Crystal & Symmetry & Theory & Result \\
\hline
Cu2Ge & I4/mmm & DFT-r2SCAN & mean Bader charge (Cu) 0.03 e; mean Bader charge (Ge) -0.05 e \\
Cu$_{3}$MnPd$_{12}$ & P4/mmm & DFT-r2SCAN & mean Bader charge (Mn) 0.99 e; mean Bader charge (Pd) -0.16 e; mean Bader charge (Cu) 0.31 e \\